[r²SCAN] beta-Pt3Nb, XPS Nb 3d signal, reference: niobium, in space group 229: binding energy from the Fermi level = 204.26 eV, binding energy shift = 1.96 eV, initial state part of the shift = 2.05 eV, screening part of the shift = -0.09 eV
[r²SCAN] In8SbAs7 (space group F-43m), In 3d core level, reference: indium, in space group 139: binding energy from the Fermi level = 443.94 eV, binding energy shift = 0.04 eV, initial state part of the shift = -0.33 eV, screening part of the shift = 0.37 eV
[r²SCAN] Mn2Ga5 (space group P4/mbm), Mn 2p core level, reference: ferromagnetic MnP, in space group 62: binding energy from the Fermi level = 638.42 eV, binding energy shift = -0.28 eV, initial state part of the shift = -0.56 eV, screening part of the shift = 0.28 eV
[r²SCAN] In2Pt8As (space group P4/mmm, No. 123), XPS As 3d signal, reference: arsenic, in space group 166: binding energy from the Fermi level = 41.75 eV, binding energy shift = 0.05 eV, initial state part of the shift = 0.21 eV, screening part of the shift = -0.16 eV
[HSE06] CrB-type YGe (space group Cmcm), Y 3d5/2 core level: binding energy from the Fermi level = 154.89 eV
[HSE06] YWGe3 (space group P63/mmc), Ge 3d5/2 core level: binding energy from the Fermi level = 29.26 eV
[r²SCAN] Sn2Au (space group Pbca, No. 61), XPS Sn 3d signal, reference: white tin, in space group 141: binding energy from the Fermi level = 484.98 eV, binding energy shift = 0.08 eV, initial state part of the shift = 0.00 eV, screening part of the shift = 0.09 eV
[r²SCAN] Fe8As (space group I4/mmm), As 3d core level, reference: arsenic, in space group 166: binding energy from the Fermi level = 41.38 eV, binding energy shift = -0.32 eV, initial state part of the shift = -0.10 eV, screening part of the shift = -0.22 eV
[r²SCAN] selenospinel Rh2CuSe4, XPS Rh 3d signal, reference: rhodium, in space group 225: binding energy from the Fermi level = 307.34 eV, binding energy shift = 0.14 eV, initial state part of the shift = -0.38 eV, screening part of the shift = 0.51 eV
[r²SCAN] Ti4C3N (space group Pm-3m, No. 221), XPS N 1s signal, reference: TiN, in space group 225: binding energy from the Fermi level = 396.66 eV, binding energy shift = -0.51 eV, initial state part of the shift = -0.44 eV, screening part of the shift = -0.06 eV
[r²SCAN] FeB (iron monoboride) (space group Cmcm, No. 63), XPS Fe 2p signal, reference: LaFePO, in space group 129: binding energy from the Fermi level = 707.59 eV, binding energy shift = 0.79 eV, initial state part of the shift = 0.92 eV, screening part of the shift = -0.12 eV
[r²SCAN] Fe5SiB2 (space group I4/mcm, No. 140), XPS Fe 2p signal, reference: LaFePO, in space group 129: binding energy from the Fermi level = 707.55 eV, binding energy shift = 0.75 eV, initial state part of the shift = 0.72 eV, screening part of the shift = 0.02 eV
[r²SCAN] AlB2-type manganese diboride (space group P6/mmm, No. 191), XPS Mn 2p signal, reference: ferromagnetic MnP, in space group 62: binding energy from the Fermi level = 639.19 eV, binding energy shift = 0.49 eV, initial state part of the shift = 0.30 eV, screening part of the shift = 0.19 eV
[HSE06] θ-CuAl2 (space group I4/mcm), Cu 2p3/2 core level: binding energy from the Fermi level = 931.67 eV
[r²SCAN] rock salt manganese mononitride (space group Fm-3m, No. 225), XPS N 1s signal, reference: TiN, in space group 225: binding energy from the Fermi level = 396.46 eV, binding energy shift = -0.71 eV, initial state part of the shift = -0.30 eV, screening part of the shift = -0.41 eV
[r²SCAN] FeB-type hafnium monosilicide, XPS Si 2p signal, reference: silicon, in space group 227: binding energy from the Fermi level = 98.96 eV, binding energy shift = 0.17 eV, initial state part of the shift = 0.35 eV, screening part of the shift = -0.19 eV